Simulation summary

Compound & Space group & Functional & Volume [Å³/atom] \\
\hline
BaSrBeO3 & P21/c & r2SCAN & 15.5 \\
WRePt$_2$ & Pmm2, #25 & r2SCAN & 15.0 \\